Simulation summary

cubic LaTiO3 (Pm-3m), (211) surface, ending in half a plane of O over LaTiO by DFT (r2SCAN) → outward relaxation of surface O atoms relative to the slab center 0.33 angstrom
SnTe2S6 (No. 12), (20-1) surface plane, top layer 2 S, then S by r2SCAN+rVV10 → outward relaxation of surface S atoms relative to the slab center 0.02 angstrom